ScGaAlN₃ (space group Imm2), -0.75% uniaxial strain along [010] by PET-OMat-S (machine-learned potential) -> energy relative to the unstrained structure 0.444 meV per atom, uniaxial tensile stress (negative in compression) -1.899 GPa